Simulation summary

Formula	Symmetry	Case	Method	Remark	Result
neutral Cr atom interacting with a neutral Zn atom in vacuum	-	pair potential normalized to the Coulomb repulsion of the bare nuclei, lowest electronic state obtained	scalar-relativistic r²SCAN	not checked against measurements	screening function Φ(R = 0.25 Å) 0.188; screening function Φ(R = 0.3 Å) 0.146; screening function Φ(R = 0.35 Å) 0.116; screening function Φ(R = 0.4 Å) 0.0942; screening function Φ(R = 0.45 Å) 0.0733; screening function Φ(R = 0.5 Å) 0.0572
the aqueous cleavage of the P-O bond of [PH(O)2-OCH2CH3]⁻ by acid hydrolysis with H3O⁺	-	3 further explicit waters, etchant at 1 mol/L, direct path with no adduct	DLPNO-CCSD(T)/CBS//B3LYP-D4 plus ωB97M-V/SMD solvation	this method missed its lab check; the change with temperature is unreliable	log10 of the reaction rate per bond in 1/s from the Eyring equation at 80 °C with 1 M etchant -4.7; log10 of the reaction rate per bond in 1/s from the Eyring equation at 160 °C with 1 M etchant -3.1
gaseous HfClBr	-	name: bromochlorohafnium	ωB97M-V//ωB97X-D3(BJ)	spin-contaminated	ground-state multiplicity 1
S substituting for Si at the Σ5 (310)[001] symmetric tilt grain boundary in fluorite NiSi2	-	one solute atom per 0.92 nm²	DFT (PBEsol)	not checked against measurements	ΔE_seg for the lowest-energy segregation site, bulk NiSi2 substitutional reference (negative = attractive) -0.87 eV
orthorhombic titanium disilicide	Fddd, No. 70	Mo_i defect	optB86b-vdW on r²SCAN geometries	not checked against measurements; it pushes an atom of Ti off its site	heat of solution of Mo from bulk molybdenum 2.70 eV
Ni interstitial embedded within the layer of free-standing monolayer InSe	-	-	rev-vdW-DF2	not checked against measurements	formation energy for charge state q = 0, with μ_Ni from face-centered cubic Ni 0.96 eV
monoclinic arsenic triselenide	C2/m, No. 12	B_i defect	r²SCAN+rVV10 with HSE06 band edges	a charge may not be stable; a lower state may be missing; this method missed its lab check	highest thermodynamically stable charge state 3 e; lowest thermodynamically stable charge state -3 e
clean (110) surface of GaAs	-	O atom (bonded to Mo, and to Ga of the surface; one of 2 alike) of intact adsorbed MoO2Cl2, surface concentration Γ = 0.74 nm⁻²	PBEsol ΔSCF on r²SCAN+rVV10 geometries	its lab check passed, but had no case like this; less sure, as electrons probably drifted into a level that the hole pulls down	oxygen 1s ionisation energy referred to the adsorbate-free surface's vacuum level after calibration against a single measured line 536.07 eV
transition state of the gas-phase protolysis Ru(CH3)Cp(CO)2 + HCl → RuCpCl(CO)2 + CH4	-	step 1 of 2 on the singlet surface	ωB97X-D3(BJ)	-	absolute frequency of the imaginary mode 1097 cm^-1; Ru–H distance for the extra bond between the two reactants 2.03 Å; Mayer bond order (MBO) of the additional Ru–H bond linking the reactants 0.15; sum of Hirshfeld atomic charges Σq over the fragment from reactant 1 0.42 e
Cu2Sb	P4/nmm	(110) top surface, current in that plane and perpendicular to [1-10], single crystal with fully diffuse surfaces	r²SCAN + a Boltzmann size-effect model	not checked against measurements; its bulk resistivity comes from a calculation that missed its lab check	ρ_film (5 nm, 295 K) 27.0 μΩ·cm; ρ_film (10 nm, 295 K) 19.3 μΩ·cm; ρ_film (20 nm, 295 K) 15.2 μΩ·cm
amorphous InGaZnO4 (cooled at 3 K/ps)	-	O atom (bonded to 3 In and 1 Ga at 1.82 to 2.43 Å), defect-free, quenched sample 4	LAK on r²SCAN geometries	such values missed their lab check; a learned potential made the glass	NQCC C_Q for ¹⁷O 4.04 MHz
Y-substituted wurtzite Al0.67Sc0.33N (8.33% cation-site substitution)	-	(0001) epitaxial film, +2% biaxial strain, alloy modeled by one Al28Sc16Y4N48 SQS, polarization reversal of 48 formula units along the lowest path found without constraints	DFT (LDA)	not checked against measurements	barrier height for polarization switching 35.7 meV per formula unit